Simulation summary

When phenol adsorbed on bare Si(100), with buckled dimers (p(2×2)) (coverage 0.85 per nm², intact) is calculated with r2SCAN+rVV10, the net Bader charge on the adsorbate is -1.20 e and the vacuum level shift on adsorption is -0.50 eV.

When PH₃ adsorbed on amorphous SiO₂ with 2.1 OSiMe3 and 2.1 OH per nm² (coverage 0.69 per nm², intact) is calculated with r2SCAN+rVV10 (remark: one small patch, and a learned potential made the glass; the surface is metastable, as it has a lower form), the net Bader charge on the adsorbate is 0.02 e and the vacuum level shift on adsorption is 0.04 eV.